Computed values

transition-state theory on r2SCAN+rVV10 gives the reaction AsH3(g) + Cl* → AsH2* + HCl(g) (exchange with a surface group; the two bonds swap partners) at a surface Si atom on Cl-covered Si(110) (1.25 nm² cell) (remark: not checked against measurements; includes the strain of a crowded layer) a log10 of the pseudo-first-order rate constant (s⁻¹) for reaction of a free site with the gas at 1 Torr and 400 °C of -22.4, a log10 of the pseudo-first-order rate constant (s⁻¹) for reaction of a free site with the gas at 1 Torr and 600 °C of -16.9, a log10 of the pseudo-first-order rate constant (s⁻¹) for reaction of a free site with the gas at 1 Torr and 800 °C of -13.3 and a log10 of the pseudo-first-order rate constant (s⁻¹) for reaction of a free site with the gas at 1 Torr and 1000 °C of -10.9.